First-principles data

TaP<sub>2</sub>O<sub>7</sub> (Pa-3) | DFT (r2SCAN) | absolute local spin moment on Ta including SOC: 0.38 Bohr magnetons | total spin magnetic moment with spin-orbit coupling: 0.96 μB per formula unit
SrPtIn5 (P4/mmm) | DFT (r2SCAN) | unscreened plasma energy of the conduction electrons: 5.40 eV | lowest principal unscreened plasma frequency: 4.98 eV | lowest plasmon frequency: 11.59 eV | Q<sub>LSP</sub> (−ε′/ε″) at 633 nm: 0.73 | opaque-surface solar absorptance α<sub>sol</sub>: 30 % | luminous transmittance of a 10 nm thick film: 22 %
NbNiAs (Pnma) | DFT (r2SCAN) | incompressibility: 201 GPa
La<sub>3</sub>Ni<sub>3</sub>Ga (Cmcm) | DFT (r2SCAN) | Re ε<sub>r</sub> at 633 nm wavelength: -3.7 | imaginary part of the relative permittivity at 633 nm: 21
Hf<sub>2</sub>Rh<sub>4</sub>Pt<sub>2</sub>B (I4/mmm) | DFT (r2SCAN) | Im ε<sub>inter</sub> at ħω = 3 eV: 25 | Im ε<sub>inter</sub> at ħω = 5 eV: 11
Y<sub>2</sub>Rh<sub>3</sub>IrP<sub>4</sub> (P-4m2) | DFT (r2SCAN) | plasma frequency ω<sub>p</sub>: 3.57 eV | Fermi-surface rms average of v<sub>F</sub>: 4.49 ×10⁵ m/s | ρ<sub>0λ</sub> product: 19.5 ×10⁻¹⁶ Ω m² | minimum plasma energy ħω_p: 2.70 eV | maximum plasma frequency: 3.93 eV | electrical resistivity times electron mean free path (ρ·λ) for transport along the best axis: 16.5 ×10⁻¹⁶ Ω m²
Fr2TlBiCl6 (P21/c) | r2SCAN+rVV10 | ΔE<sub>f</sub>: -1.71 eV atom⁻¹
Sc<sub>4</sub>CTe<sub>2</sub>Se (P2/m) | DFT (r2SCAN) | elastic stiffness C44: 64.1 GPa | elastic stiffness C55: 47.6 GPa | elastic stiffness C66: 62.8 GPa | elastic stiffness C15: 0.5 GPa | elastic stiffness C25: 11.7 GPa | elastic stiffness C35: -2.8 GPa
HfTiRu (Imma) | DFT (r2SCAN) | Hf 5d PDOS at E<sub>F</sub> (states/eV/Hf atom): 0.70 | Ti 3d PDOS at E<sub>F</sub> (states/eV/Ti atom): 0.82 | Ru 4d PDOS at E<sub>F</sub> (states/eV/Ru atom): 0.80
β-Nb<sub>2</sub>N | DFT (r2SCAN) | zz component of the Nb electric-field-gradient tensor in its principal axis system: -3.93 ×10²¹ V/m² | asymmetry parameter of the electric field gradient at Nb: 0.43 | absolute value of eQV_zz/h at the niobium nucleus: 30.4 MHz | maximum niobium nuclear quadrupole resonance (NQR) frequency: 4.99 MHz
C<sub>13</sub>H<sub>9</sub>BrF<sub>5</sub>N (Pc) | r2SCAN+rVV10 | average net Bader charge per C atom: 0.28 e | average net Bader charge per H atom: 0.17 e | average net Bader charge per N atom: -1.14 e | average net Bader charge per Br atom: -0.71 e | average net Bader charge per F atom: -0.68 e
Ca2Pd4ZnSn3 (P-4m2) | DFT (r2SCAN) | nearest-neighbour bond length d(Pd–Sn): 2.59 angstrom | nearest-neighbour bond length d(Pd–Zn): 2.62 angstrom | nearest-neighbour bond length d(Ca–Sn): 3.42 angstrom